Computed values

formula  space group  system  method  remark  result
Co2C  Pnnm  (001) surface, 5.7 Å film  DFT-PBE  -  density of states within about 0.2 eV of the Fermi energy 1.542 states/eV per atom
orthorhombic Al6PAs3Sb2  #25  neutral Sb vacancy defect (VSb) (site 1 of 2), supercell size: 24 atoms  WC  doubtful: the moment doesn't fit the electron count, so bands are partly filled on this k-mesh  net spin magnetisation per cell 0.852 μB; maximum atom-resolved spin moment 0.054 μB
orthorhombic GaLi2 (010)  #63  18.7 Å thick film  PBEsol+D3(BJ)  -  density of states within about 0.2 eV of the Fermi energy 0.351 states/eV per atom
hcp Au  P63/mmc  neutral Au vacancy, 36-atom cell  DFT-PBEsol  -  density of states within about 0.4 eV of the Fermi energy 0.251 states/eV per atom
monoclinic Hf4Se3S5  #8  free-standing 2D crystal, 1 monolayer  PBE+D3(BJ)  -  cleaving energy 0.41 J/m^2
TaN  P-62m  -  DFT-PBE  -  density of states within about 0.2 eV of the Fermi energy 0.098 states/eV per atom
orthorhombic Zn3CdO4  #38  Cu substitutional on Zn (CuZn) (site 2 of 2), 8.33% Cu doping  PBEsol+U  -  net spin magnetisation per cell 1 μB; maximum atom-resolved spin moment 0.753 μB
In4Se3S  P3m1  Hg substituting for In (site 3 of 4), 1 in 16  HSEsol  -  calculated largest energy gap near the Fermi level 0.685 eV; calculated gap between the highest occupied and lowest unoccupied levels 0.000 eV